Within DFT (PBE), a (0001) slab of α-alumina (8.7 Å thick film) is found to have a calculated band-gap energy of 4.88 eV. When bulk Al2O3 (sapphire, R-3c) is measured, the band gap is 9.0 eV (300 K).
YGaO3 (space group R32) was studied in HSEsol, where its calculated band-gap energy equals 4.85 eV.
Within RPBE, a (110) slab of zincblende SiGe (11.9-Å-thick slab passivated with hydrogen) is found to have a calculated band-gap energy of 1.10 eV. Measurements on Si0.5Ge0.5 (alloy, amorphous) find an optical gap of 1.45 eV (film, hydrogenated a-Si,Ge:H, about 50 at.% Ge, glow discharge, Tauc plot).
Within DFT (PBEsol), Na2Te (space group Fm-3m) is found to have a calculated band-gap energy of 2.03 eV.
A (110) surface slab of germanium diselenide (GeSe2) (thickness ≈ 7 Å) was studied in r2SCAN meta-GGA, where its calculated band-gap energy equals 0.00 eV.
TiAlSi (space group Pm) was studied in r2SCAN meta-GGA, where its calculated band-gap energy equals 0.00 eV.
ScGaO3 (space group R3c) was studied in DFT (PBEsol), where its calculated band-gap energy equals 3.90 eV.
The (11-20) surface of Al2GaAs3 (space group P3m1) (4.0 Å film) was studied in SCAN, where its calculated band-gap energy equals 2.02 eV.